formula & system & theory & shortest distance from the molecule's O to the surface's W [Å] & height of the precursor's Mo above the undisturbed layer's top heavy atom [Å] & net Bader charge of the adsorbed molecule [e] \\
\hline
bare W(110) & Mo(CO)6 adsorbed on a full inhibitor layer of hexafluoroacetylacetone (enol) (bound by Hhfac → C5HO2F6* + ½ H2; 2.0 per nm²), 1.48 nm² cell & r2SCAN+rVV10 & 2.31 & 1.1 & -0.02 \\